Simulation summary

amorphous oxide of In and Ga in the atomic ratio 1:2, O atom (bonded to 3 In and 1 Ga; 2.70 Å from the defect) at an O vacancy holding one H (charge -1; as H on metal; the missing O was bonded to 3 In and 1 Ga; nearest metals Ga at 1.8 Å, In at 2.2 Å, In at 2.4 Å, In at 2.7 Å and Ga at 2.8 Å)
functional: HSE06 on r2SCAN geometries
remark: such values missed their lab check; a learned potential made the glass; metals trap two of the electrons, and in HSE06 such forms are almost never as stable as charge +1; includes a lasting rearrangement of the glass; the sign means little, as η is near 1
C_Q(¹⁷O): -1.78 MHz

hydroxylated monoclinic ZrO2 (-111) facet with 4.5 μ-OH groups per nm², surface Zr atom (bonded to 6 O, and to Cl of the adsorbate; 1.6 Å below the adsorbate-free surface's top heavy atom; one of 2 alike) beside intact adsorbed Cl2, adsorbed at an areal density of 0.75/nm²
functional: r2SCAN on r2SCAN+rVV10 geometries
remark: at best metastable, as a reacted form is lower; a bond of the surface opens
Zr Bader charge (ground state): 2.63 e
Bader charge of Zr with the core hole (hole charge included): 2.68 e
peak-to-peak variation of the initial-state zirconium 3d5/2 shift among like atoms: 0.32 eV

reaction of MoO2(OH)–OMoO2OH (model compound for MoO3) with HF and the H3O⁺ ion that cleaves the Mo–O linkage in water, 3 extra explicit H2O, [etchant] = 1 M (pre-associated), not the lowest path found, metal first coordinates the incoming group
functional: ωB97M-V/SMD//B3LYP-D4
remark: this method missed its lab check; the metal has fewer neighbors than in many solids, so may react far more easily than its film; the metal may hold too few waters; ωB97M-V's barriers on metals are below measured ones; forms with a further bridge, which can be much lower, were left out
activation free energy at 25 °C (largest rise from the reactants or any earlier minimum): 35.9 kJ mol⁻¹

CH2CH* → CH2C* + H* on θ-CuAl2(101) (Al/Cu-terminated)
functional: r2SCAN+rVV10//rev-vdW-DF2
remark: the same calculation in rev-vdW-DF2 missed its lab check; the surface itself rearranges
E_a from the adsorbed reactant: 1.73 eV

NH2/NH-terminated β-Si3N4(10-10) (4.5 NH2/nm², 4.5 NH/nm²), etch step (*N)3Si(NH2) + HF(g) + NH3(g) → (*N)3SiF + NH3(g) + NH3(g) (HF replacing NH2, with NH3 as the proton's relay), 1.32 nm² slab model
functional: transition-state theory on RPBE//r2SCAN+rVV10
remark: r2SCAN+rVV10 missed its lab check on barriers; this method's largest rise lies between other states
log10 of the rate constant in s⁻¹ for passage from the adsorbed state through the TS at 25 °C: 1.0
log10 of the rate constant in s⁻¹ for passage from the adsorbed state through the TS at 250 °C: 6.7
log10 of the rate constant in s⁻¹ for passage from the adsorbed state through the TS at 600 °C: 9.8

amorphous InGaZnO4 (cooled at 270 K/ps), O atom (neighbours Zn at 1.85 Å (which has 3 O), In at 2.03 Å (4 O), In at 2.22 Å (6 O); 3.19 Å from the defect) at an O vacancy (charge +2; the missing O was bonded to 2 In and 1 Zn; nearest metals Zn at 2.0 Å, In at 2.0 Å, In at 2.6 Å, Ga at 3.1 Å and Ga at 3.2 Å)
functional: r2SCAN with a full core hole
remark: such values missed their lab check; a learned potential made the glass
change in oxygen K-edge X-ray absorption onset energy from that of the same atom without the defect: -0.09 eV
O K-edge XANES centroid shift (same atom, with defect minus without): 0.41 eV

Al1 N1, Ti-Hf pair (Ti_Al–Hf_Al), charge -1, spin 3/2, about C1 symmetry, nucleus: Al with 4 N at 1.85 to 1.92 Å, 2.93 Å from the atom with the most spin
functional: DD-PBE0 on HSE06 geometries
remark: the ground state is unsure; the isotropic part lacks core polarization
a_iso(²⁷Al): 1.08 MHz
axial part b of the aluminum-27 hyperfine interaction (A∥ = A_iso + 2b): 2.32 MHz

monoclinic HfO2 (space group P21/c), La on Hf's site next to interstitial Cu, charge +1, spin 1/2, about C1 symmetry, nucleus: Hf with 7 O at 2.06 to 2.21 Å and 1 Cu at 2.56 Å, 2.56 Å from the atom with the most spin
functional: DD-PBE0 on HSE06 geometries
remark: hardly checked against measurements for such a metal; the isotropic part lacks core polarization
Hf-177 isotropic HFCC: -5.41 MHz
¹⁷⁷Hf dipolar HFC A_dip (A∥ = A_iso + 2A_dip): -0.30 MHz